A Ga atom (bonded to 4 O; 3.73 Å from the defect) at interstitial H (charge +1; as a hydroxyl; nearest metals Zn at 2.5 Å, In at 2.7 Å, Ga at 3.2 Å, Ga at 3.4 Å and Zn at 3.5 Å) in amorphous InGaZnO4 of low density (5.24 g/cm³) was studied in HSE06 on r2SCAN geometries (remark: such values missed their lab check; a learned potential made the glass), where its nuclear quadrupole coupling constant C_Q of ⁷¹Ga equals -13.4 MHz.